Computed values

Formula, Symmetry, Functional, Result
zinc-blende InP, No. 216, r2SCAN+rVV10, In RMS displacement per axis at 0 K 0.041 Å; P RMS displacement per axis at 0 K 0.049 Å
ZnCr2Te4, No. 227, r2SCAN+rVV10, Zn RMS displacement per axis at 0 K 0.048 Å; Cr RMS displacement per axis at 0 K 0.043 Å; Te RMS displacement per axis at 0 K 0.037 Å
Bi2Sn3Se6, No. 166, r2SCAN+rVV10, Bi RMS displacement per axis at 0 K 0.038 Å; Sn RMS displacement per axis at 0 K 0.046 Å; Se RMS displacement per axis at 0 K 0.046 Å
ZnScInS4, No. 74, r2SCAN meta-GGA, Zn RMS displacement per axis at 0 K 0.048 Å; Sc RMS displacement per axis at 0 K 0.049 Å; In RMS displacement per axis at 0 K 0.041 Å; S RMS displacement per axis at 0 K 0.051 Å
La4N2S3, No. 15, r2SCAN meta-GGA, La RMS displacement per axis at 0 K 0.035 Å; N RMS displacement per axis at 0 K 0.058 Å; S RMS displacement per axis at 0 K 0.056 Å
Ta2Ru3Sn2, No. 160, r2SCAN meta-GGA, Ta RMS displacement per axis at 0 K 0.028 Å; Ru RMS displacement per axis at 0 K 0.031 Å; Sn RMS displacement per axis at 0 K 0.032 Å
Sr2ZnSbN, P21/m, r2SCAN+rVV10, Sr RMS displacement per axis at 0 K 0.043 Å; Zn RMS displacement per axis at 0 K 0.045 Å; Sb RMS displacement per axis at 0 K 0.039 Å; N RMS displacement per axis at 0 K 0.065 Å
Ca2Hf7O16, No. 148, r2SCAN meta-GGA, Ca RMS displacement per axis at 0 K 0.049 Å; Hf RMS displacement per axis at 0 K 0.027 Å; O RMS displacement per axis at 0 K 0.054 Å
AgScP2Se6, P-31c, r2SCAN+rVV10, Ag RMS displacement per axis at 0 K 0.069 Å; Sc RMS displacement per axis at 0 K 0.050 Å; P RMS displacement per axis at 0 K 0.047 Å; Se RMS displacement per axis at 0 K 0.046 Å
Sr3Gd4O9, No. 146, r2SCAN meta-GGA, Sr RMS displacement per axis at 0 K 0.042 Å; Gd RMS displacement per axis at 0 K 0.031 Å; O RMS displacement per axis at 0 K 0.063 Å
1T-PtSe2, No. 164, r2SCAN+rVV10, Pt RMS displacement per axis at 0 K 0.029 Å; Se RMS displacement per axis at 0 K 0.038 Å
YZnSbO, No. 129, r2SCAN meta-GGA, Y RMS displacement per axis at 0 K 0.039 Å; Zn RMS displacement per axis at 0 K 0.052 Å; Sb RMS displacement per axis at 0 K 0.042 Å; O RMS displacement per axis at 0 K 0.056 Å